First-principles data

* Ca₄BiSeSI (I4̄m2): HSE06 (remark: doubtful: the cell and its end members may not have kept one structure) enthalpy of mixing ΔH_mix from the I4/mmm end members Ca₄BiSe₂I and Ca₄BiS₂I -2.200 meV per atom